First-principles data

gas-phase reaction Mo(PF3)5 → Mo(PF3)4 + PF3 / a collision-limit estimate on ωB97M-V//PBE0-D3(BJ) (remark: not checked against measurements) / log10 of an upper bound on the high-pressure rate constant in s⁻¹ (200 °C) 0.8 / log10 of an upper bound on the high-pressure rate constant in s⁻¹ (300 °C) 3.8 / log10 of an upper bound on the high-pressure rate constant in s⁻¹ (400 °C) 6.0
Ge-doped monoclinic HfO2 (P21/c) with 18.8% of cation sites substituted, stress-free, one quasi-random Hf26Ge6O64 cell / r2SCAN+rVV10 (remark: the monoclinic phase is strongly distorted) / mean Bader charge of Ge 2.52 e / mean Bader charge of Hf 2.72 e / mean Bader charge of O -1.34 e